δ-Ni₂Si(100), Ni termination, with O in a subsurface interstitial site, lattice parameters ordered b < a < c, 1.9 atoms nm⁻² O, minimum-energy site 2.15–4.3 Å into the slab / rev-vdW-DF2 / maximum displacement of the host atoms 0.41 Å / deformation energy E_def of the host lattice 1.36 eV
the transition state for diffusion of N into the Co/Si-terminated CoSi(100) surface, the most weakly bound atom of an adsorbed layer of 5.1 N atoms/nm² (4 per cell), with the others left on the surface, between its most stable site up to 2.15 Å deep and that 2.15 to 4.3 Å deep / rev-vdW-DF2 (remark: the saddle leads to a state with another adatom moved) / largest shift in a host atom's position caused by all nitrogen atoms in the cell 1.12 Å / energy cost of the host-lattice distortion caused by all N atoms in the cell together 2.98 eV
S at a subsurface interstitial site of Pt(111), 2.1 sulfur atoms per nm², in the most stable of the sites lying 2.15 to 4.3 Å under the surface / rev-vdW-DF2 (remark: in this small cell a structure with slid planes lies lower) / maximum displacement of the host atoms 0.49 Å / deformation energy E_def of the host lattice 2.21 eV